First-principles data

formula & space group & case & theory & remark & result \\
\hline
high-temperature monoclinic bismuth phosphate & - & (010) surface, outermost layer O, subsurface BiPO2 & r²SCAN & - & filled surface-state position with respect to the VB maximum 0.28 eV; tensile surface stress τ averaged over in-plane directions 1.1 N/m \\
NdSBr & P21/c & (100) surface, ending in Br over Nd & r2SCAN+rVV10 & 4f levels left out & filled surface-state position with respect to the VB maximum 0.10 eV; tensile surface stress τ averaged over in-plane directions 0.3 N/m \\
K2NiF4-type barium orthostannate & - & (001) surface, outermost layer O, subsurface Ba & r²SCAN & - & filled surface-state position with respect to the VB maximum 0.16 eV; bulk CBM minus lowest unoccupied surface-state energy 0.19 eV; tensile surface stress τ averaged over in-plane directions 1.4 N/m \\
CsVO2(SeO3) & P2_1 & (001) surface, outermost layer O, subsurface Se and Cs & r²SCAN & - & filled surface-state position with respect to the VB maximum 0.25 eV; tensile surface stress τ averaged over in-plane directions -0.2 N/m \\
MnSO3·3H2O & P2_1/c & (010) surface, outermost layer O (out of O2H), subsurface H, H, OH (out of O2H) and S & r2SCAN+U+rVV10 & - & filled surface-state position with respect to the VB maximum 0.18 eV; bulk CBM minus lowest unoccupied surface-state energy 0.77 eV; tensile surface stress τ averaged over in-plane directions 0.4 N/m \\
rutile-type nickel fluoride & - & (101) surface, outermost layer F, subsurface Ni & r2SCAN+U & - & filled surface-state position with respect to the VB maximum 0.17 eV; bulk CBM minus lowest unoccupied surface-state energy 0.25 eV; tensile surface stress τ averaged over in-plane directions 1.0 N/m \\
La2OSe2 & Pnma & (101) surface, outermost layer Se (out of LaSe), subsurface La (out of LaSe) and Se & r2SCAN+rVV10 & - & filled surface-state position with respect to the VB maximum 0.21 eV; tensile surface stress τ averaged over in-plane directions -0.1 N/m \\
K4B10O15(OH)4 & C2/c & (110) surface, outermost layer half a plane of O, subsurface H, O (out of B2O5), B (out of KB2OH), O (out of 3 O), half a plane of B, 2 O (out of 3 O), KBOH (out of KB2OH), B2O4 (out of B2O5), BH, B, half a plane of O and K2BO3 & r²SCAN & - & filled surface-state position with respect to the VB maximum 1.25 eV; bulk CBM minus lowest unoccupied surface-state energy 0.22 eV; tensile surface stress τ averaged over in-plane directions 0.1 N/m \\
La2O2(O2) & C2/m & (201) surface, ending in O over La & r²SCAN & - & filled surface-state position with respect to the VB maximum 0.43 eV; tensile surface stress τ averaged over in-plane directions 1.6 N/m \\
tetragonal barium peroxide & - & (105) surface, outermost layer half a plane of BaO2, subsurface BaO2 & r²SCAN & - & filled surface-state position with respect to the VB maximum 0.12 eV; tensile surface stress τ averaged over in-plane directions 0.2 N/m \\
BaNi(SO4)2 & C2/m & (110) surface, outermost layer O, subsurface S, O and 2 O & r2SCAN+U & - & filled surface-state position with respect to the VB maximum 0.88 eV; bulk CBM minus lowest unoccupied surface-state energy 0.52 eV; tensile surface stress τ averaged over in-plane directions 0.1 N/m \\
potassium metavanadate (KVO3) & Pbcm & (120) surface, outermost layer O, subsurface O and O & r²SCAN & - & filled surface-state position with respect to the VB maximum 0.53 eV; tensile surface stress τ averaged over in-plane directions 0.2 N/m \\
fluorite-type barium chloride & - & (110) surface, outermost layer BaCl2, subsurface BaCl2 & r2SCAN+rVV10 & - & filled surface-state position with respect to the VB maximum 0.54 eV; tensile surface stress τ averaged over in-plane directions 0.3 N/m \\
tin dioxide (SnO2) & Pbcn & (010) surface, outermost layer 2 O, subsurface 2 Sn & r²SCAN & - & filled surface-state position with respect to the VB maximum 0.15 eV; tensile surface stress τ averaged over in-plane directions 0.3 N/m \\
strontium zinc tungstate (Sr2ZnWO6) & I4/m & (112) surface, outermost layer 2 O, subsurface O & r²SCAN & - & filled surface-state position with respect to the VB maximum 0.37 eV; tensile surface stress τ averaged over in-plane directions 0.4 N/m \\
sodium indate (NaInO2) & R-3m & (0001) surface, outermost layer half a plane of Na, subsurface O & r²SCAN & - & filled surface-state position with respect to the VB maximum 0.13 eV; tensile surface stress τ averaged over in-plane directions -0.9 N/m \\
Nb2RuPdSn2 & I-42d & (110) surface, outermost layer Nb2RuPdSn2, subsurface Nb2RuPdSn2 & r²SCAN & - & filled surface-state position with respect to the VB maximum 0.29 eV; bulk CBM minus lowest unoccupied surface-state energy 0.37 eV; tensile surface stress τ averaged over in-plane directions 2.0 N/m \\
CsOH·2H2O & Pca2_1 & (010) surface, outermost layer O, subsurface H & r²SCAN & - & filled surface-state position with respect to the VB maximum 0.43 eV; bulk CBM minus lowest unoccupied surface-state energy 0.18 eV; tensile surface stress τ averaged over in-plane directions 0.1 N/m \\
MgV4O10 & P-1 & (001) surface, ending in O over V & r2SCAN+U & - & filled surface-state position with respect to the VB maximum 0.26 eV; tensile surface stress τ averaged over in-plane directions 0.6 N/m \\
zircon-type holmium orthovanadate & - & (100) surface, outermost layer O, subsurface HoVO2 & r²SCAN & 4f levels left out & filled surface-state position with respect to the VB maximum 0.40 eV; tensile surface stress τ averaged over in-plane directions 1.5 N/m \\
rubidium chlorochromate (RbCrO3Cl) & P2_1/c & (10-1) surface, outermost layer Cl, subsurface half a plane of O and CrO & r²SCAN & - & filled surface-state position with respect to the VB maximum 0.16 eV; tensile surface stress τ averaged over in-plane directions 0.2 N/m \\
BaLaAgTe2S & Cmcm & (011) surface, outermost layer Ag, subsurface Te & r2SCAN+rVV10 & - & filled surface-state position with respect to the VB maximum 0.35 eV; tensile surface stress τ averaged over in-plane directions 0.6 N/m \\
Zn2AlO2N & Cmc2_1 & (100) surface, outermost layer ZnO, subsurface AlN & r²SCAN & - & filled surface-state position with respect to the VB maximum 0.11 eV; tensile surface stress τ averaged over in-plane directions -0.9 N/m \\
Li4NpO5 & I4/m & (001) surface, outermost layer Li4NpO5, subsurface Li4NpO5 & r²SCAN & - & filled surface-state position with respect to the VB maximum 0.16 eV; bulk CBM minus lowest unoccupied surface-state energy 0.37 eV; tensile surface stress τ averaged over in-plane directions 1.1 N/m \\